Calculations on IrRuPt8Ni2Si8 [Pm] with HSE06 yield a calculated E_g of 0.00 eV.
With PBE0, we obtain for BeCd2HgTe4 [I-42m] a calculated E_g of 2.10 eV.
With HSEsol, we obtain for WTi2VC4 [C2/m] a calculated E_g of 0.00 eV.
With r²SCAN, we obtain for InGa4AlAs6 [P3] a calculated E_g of 0.79 eV.